{"compound": "NiPt", "space_group": "P3m1", "system": "no spin", "method": "GGA-PBEsol", "remark": "doubtful", "density of states within about 0.4 eV of the Fermi level [states/eV per atom]": 1.894}
{"compound": "VSi5C6", "space_group": "P-4m2", "system": "at 5 GPa", "method": "PW91", "density of states within about 0.4 eV of the Fermi level [states/eV per atom]": 0.194}
{"compound": "orthorhombic Li7Pb2", "space_group": "Cmmm, no. 65", "system": "+0.75% uniaxial strain parallel to [100]", "method": "GGA-PBE", "density of states within about 0.4 eV of the Fermi level [states/eV per atom]": 0.209}
{"compound": "Sn3Ge2C9", "space_group": "R3m", "system": "at 1 GPa", "method": "vdW-DF2", "density of states within about 0.4 eV of the Fermi level [states/eV per atom]": 0.122}